{"formula": "K3Ba2US6", "sg": "C2/m", "case": "T = 300 K", "xc": "r²SCAN+rVV10", "median free path (heat carriers) [nm]": 23, "median speed (heat carriers) [km/s]": 2.0, "median lifetime (heat carriers) [ps]": 11}